* tetragonal Pt3RuSc4 in P4/mmm: r²SCAN absorption of a small sphere in water (400 to 700 nm) 25 μm²/μm³, absorption of a small sphere in water (700 to 1350 nm) 5.2 μm²/μm³
* hexagonal Rh3Sc in P6_3/mmc: r²SCAN absorption of a small sphere in water (400 to 700 nm) 12 μm²/μm³, absorption of a small sphere in water (700 to 1350 nm) 3.7 μm²/μm³
* orthorhombic Pt2ScY in Amm2: r²SCAN absorption of a small sphere in water (400 to 700 nm) 16 μm²/μm³, absorption of a small sphere in water (700 to 1350 nm) 8.0 μm²/μm³
* monoclinic La2PdSn2 in C2/m: r²SCAN absorption of a small sphere in water (400 to 700 nm) 16 μm²/μm³, absorption of a small sphere in water (700 to 1350 nm) 5.6 μm²/μm³
* rhombohedral IrSe8Ti3 in R-3m: r2SCAN+rVV10 absorption of a small sphere in water (400 to 700 nm) 12 μm²/μm³, absorption of a small sphere in water (700 to 1350 nm) 6.0 μm²/μm³
* monoclinic Au3CaMg9 in C2/m: r²SCAN absorption of a small sphere in water (400 to 700 nm) 18 μm²/μm³, absorption of a small sphere in water (700 to 1350 nm) 2.7 μm²/μm³
* tetragonal Cu4Ga4Pd in I4/mmm: r²SCAN absorption of a small sphere in water (400 to 700 nm) 15 μm²/μm³, absorption of a small sphere in water (700 to 1350 nm) 2.6 μm²/μm³
* orthorhombic In2Mg8Rh in Immm: r²SCAN absorption of a small sphere in water (400 to 700 nm) 11 μm²/μm³, absorption of a small sphere in water (700 to 1350 nm) 4.6 μm²/μm³
* rhombohedral ordered Ta1.5Nb1.5Rh in R32: r²SCAN absorption of a small sphere in water (400 to 700 nm) 9.2 μm²/μm³, absorption of a small sphere in water (700 to 1350 nm) 2.8 μm²/μm³
* rhombohedral GaHf4Se8 in R-3m: r2SCAN+rVV10 absorption of a small sphere in water (400 to 700 nm) 11 μm²/μm³, absorption of a small sphere in water (700 to 1350 nm) 2.4 μm²/μm³
* tetragonal In5Pb3 in P4/mmm: r²SCAN absorption of a small sphere in water (400 to 700 nm) 6.1 μm²/μm³, absorption of a small sphere in water (700 to 1350 nm) 1.4 μm²/μm³
* orthorhombic Ag2Au in Cmcm: r²SCAN absorption of a small sphere in water (400 to 700 nm) 39 μm²/μm³, absorption of a small sphere in water (700 to 1350 nm) 1.1 μm²/μm³
* LaZr4S8 in R-3m: r²SCAN absorption of a small sphere in water (400 to 700 nm) 11 μm²/μm³, absorption of a small sphere in water (700 to 1350 nm) 17 μm²/μm³
* tetragonal CuLa2Pt4Si3 in P-4m2: r²SCAN absorption of a small sphere in water (400 to 700 nm) 19 μm²/μm³, absorption of a small sphere in water (700 to 1350 nm) 7.0 μm²/μm³
* rhombohedral NbS8Ti3 in R-3m: r2SCAN+rVV10 absorption of a small sphere in water (400 to 700 nm) 17 μm²/μm³, absorption of a small sphere in water (700 to 1350 nm) 4.3 μm²/μm³
* tetragonal InLa2Ni2Pt5 in P4/mbm: r²SCAN absorption of a small sphere in water (400 to 700 nm) 14 μm²/μm³, absorption of a small sphere in water (700 to 1350 nm) 4.4 μm²/μm³
* tetragonal AgGa2Mg in P4/mmm: r²SCAN absorption of a small sphere in water (400 to 700 nm) 7.4 μm²/μm³, absorption of a small sphere in water (700 to 1350 nm) 2.7 μm²/μm³
* BaMgRh in P4/nmm: r²SCAN absorption of a small sphere in water (400 to 700 nm) 19 μm²/μm³, absorption of a small sphere in water (700 to 1350 nm) 6.7 μm²/μm³
* tetragonal Rh5Ru in P4/mmm: r²SCAN absorption of a small sphere in water (400 to 700 nm) 6.1 μm²/μm³, absorption of a small sphere in water (700 to 1350 nm) 1.4 μm²/μm³
* Fe2As in P4/nmm: r²SCAN absorption of a small sphere in water (400 to 700 nm) 18 μm²/μm³, absorption of a small sphere in water (700 to 1350 nm) 5.6 μm²/μm³
* EuNi5In in R-3m: r²SCAN absorption of a small sphere in water (400 to 700 nm) 19 μm²/μm³, absorption of a small sphere in water (700 to 1350 nm) 4.3 μm²/μm³
* rhombohedral Al3GePd4 in R3: r²SCAN absorption of a small sphere in water (400 to 700 nm) 14 μm²/μm³, absorption of a small sphere in water (700 to 1350 nm) 4.4 μm²/μm³
* rhombohedral Ag2Al2Ga in R-3m: r²SCAN absorption of a small sphere in water (400 to 700 nm) 5.2 μm²/μm³, absorption of a small sphere in water (700 to 1350 nm) 1.8 μm²/μm³
* orthorhombic CoPu3 in Cmcm: r²SCAN absorption of a small sphere in water (400 to 700 nm) 12 μm²/μm³, absorption of a small sphere in water (700 to 1350 nm) 3.5 μm²/μm³